Simulation summary

HSE06 (on a learned potential's structures, which DFT didn't relax again where its forces were small, with any size correction from that potential's own relaxations, and in HSE06's lattice) run on MnAs2O6 [P-31m], ion: Li, by: interstitial, directions: 1 finished: lithium interstitial migration energy along the most favorable pathway (HSE06) = 0.797 eV
HSE06 (on a learned potential's structures, which DFT didn't relax again where its forces were small, with any size correction from that potential's own relaxations, and in HSE06's lattice) run on zircon-type VScO4, ion: Li, by: interstitial, directions: 1 finished: lithium interstitial migration energy along the most favorable pathway (HSE06) = 0.013 eV